First-principles data

| formula | space group | functional | second-highest principal plasma energy divided by the highest | flat-surface absorptance averaged over the solar spectrum [%] | daylight transmittance at a film thickness of 10 nm [%] | localised surface plasmon Q factor (−ε1/ε2) for 300 nm light | R at 300 nm [%] | variation of reflectance R with polarisation at 300 nm [points] |
|---|---|---|---|---|---|---|---|---|
| orthorhombic barium lanthanum silicide Ba₃LaSi₄ | #25 | r²SCAN | 0.55 | 58 | 36 | 0.22 | 46 | 11 |